When an isolated pair of neutral Sb and Re atoms (lowest electronic state found, spin-unrestricted) is calculated with scalar-relativistic MP2 (remark: less sure, as one determinant describes the pair poorly; unlike r2SCAN's), the twice the total spin projection (2S_z) at 2.4 Å is 2. When an isolated pair of neutral Xe and W atoms (lowest electronic state found, spin-unrestricted) is calculated with scalar-relativistic CCSD(T) (remark: less sure, as one determinant describes the pair poorly; unlike r2SCAN's), the twice the total spin projection (2S_z) at 2.2 Å is 4. We ran scalar-relativistic PBE0 on an isolated pair of neutral C and Sc atoms (lowest electronic state found, spin-unrestricted) (remark: unlike r2SCAN's) and found that its twice the total spin projection (2S_z) at 0.15 Å is 3 and its twice the total spin projection (2S_z) at 0.2 Å is 1. When a single gas-phase pair of neutral C and Ag atoms (lowest electronic state found, spin-unrestricted) is calculated with scalar-relativistic CCSD(T) (remark: unlike r2SCAN's), the twice the total spin projection (2S_z) at 1.6 Å is 1. When an isolated pair of neutral Be and Y atoms (lowest electronic state found, spin-unrestricted) is calculated with scalar-relativistic LDA (remark: unlike r2SCAN's), the twice the total spin projection (2S_z) at 0.2 Å is 1, the twice the total spin projection (2S_z) at 0.25 Å is 1 and the twice the total spin projection (2S_z) at 1.8 Å is 3. We ran scalar-relativistic r2SCAN on a single gas-phase pair of neutral Rb and Au atoms (lowest electronic state found, spin-unrestricted) and found that its twice the total spin projection (2S_z) at 0.9 Å is 0.00, its twice the total spin projection (2S_z) at 1 Å is 0.00, its twice the total spin projection (2S_z) at 1.1 Å is 0.00, its twice the total spin projection (2S_z) at 1.2 Å is 0.00, its twice the total spin projection (2S_z) at 1.3 Å is 0.00 and its twice the total spin projection (2S_z) at 1.4 Å is 0.00. We ran scalar-relativistic r2SCAN on a single gas-phase pair of neutral Ru and Cd atoms (lowest electronic state found, spin-unrestricted) and found that its twice the total spin projection (2S_z) at 0.35 Å is 4, its twice the total spin projection (2S_z) at 0.4 Å is 4, its twice the total spin projection (2S_z) at 0.45 Å is 4, its twice the total spin projection (2S_z) at 0.5 Å is 4, its twice the total spin projection (2S_z) at 0.6 Å is 0.00 and its twice the total spin projection (2S_z) at 0.7 Å is 0.00. When a single gas-phase pair of neutral H and Kr atoms (lowest electronic state found, spin-unrestricted) is calculated with scalar-relativistic r2SCAN, the twice the total spin projection (2S_z) at 0.05 Å is 1, the twice the total spin projection (2S_z) at 0.07 Å is 1, the twice the total spin projection (2S_z) at 0.1 Å is 1, the twice the total spin projection (2S_z) at 0.125 Å is 1, the twice the total spin projection (2S_z) at 0.15 Å is 1 and the twice the total spin projection (2S_z) at 0.2 Å is 1. We ran scalar-relativistic r2SCAN on an isolated pair of neutral B and Si atoms (lowest electronic state found, spin-unrestricted) and found that its twice the total spin projection (2S_z) at 0.3 Å is 1, its twice the total spin projection (2S_z) at 0.35 Å is 1, its twice the total spin projection (2S_z) at 0.4 Å is 1, its twice the total spin projection (2S_z) at 0.45 Å is 1, its twice the total spin projection (2S_z) at 0.5 Å is 1 and its twice the total spin projection (2S_z) at 0.6 Å is 1. When a single gas-phase pair of neutral Tc and I atoms (lowest electronic state found, spin-unrestricted) is calculated with scalar-relativistic CCSD(T) (remark: unlike r2SCAN's), the twice the total spin projection (2S_z) at 1.5 Å is 0.00 and the twice the total spin projection (2S_z) at 1.6 Å is 4. We ran scalar-relativistic r2SCAN on an isolated pair of neutral Ba and Hf atoms (lowest electronic state found, spin-unrestricted) and found that its twice the total spin projection (2S_z) at 0.4 Å is 0.00, its twice the total spin projection (2S_z) at 0.45 Å is 0.00, its twice the total spin projection (2S_z) at 0.5 Å is 2, its twice the total spin projection (2S_z) at 0.8 Å is 2, its twice the total spin projection (2S_z) at 0.9 Å is 2 and its twice the total spin projection (2S_z) at 1 Å is 2. We ran scalar-relativistic r2SCAN on an isolated pair of neutral Cl and Sb atoms (lowest electronic state found, spin-unrestricted) and found that its twice the total spin projection (2S_z) at 0.6 Å is 2, its twice the total spin projection (2S_z) at 0.7 Å is 2, its twice the total spin projection (2S_z) at 0.8 Å is 2, its twice the total spin projection (2S_z) at 0.9 Å is 2, its twice the total spin projection (2S_z) at 1 Å is 2 and its twice the total spin projection (2S_z) at 1.1 Å is 2.